amorphous Al2O3 with 7.2 F per nm², ligand transfer F* + Si(CH3)3(NMe2) → NMe2* + SiF(CH3)3, which hands NMe2 to a top Al atom (originally bonded to 2 O and 2 F), 1.11 nm² cell; r2SCAN+rVV10 (remark: one patch of a glass that a learned potential made; the surface is metastable, as it has a lower form); N-Al separation at the saddle point (bond formed in the reaction) 1.86 Å; Si-F separation at the saddle point (bond formed in the reaction) 1.78 Å; silicon-nitrogen distance in the transition-state geometry, for the bond that breaks 2.42 Å; fluorine-aluminum distance in the transition-state geometry, for the bond that breaks 1.91 Å; ω_imag at the TS, lower bound on its absolute value 79 cm⁻¹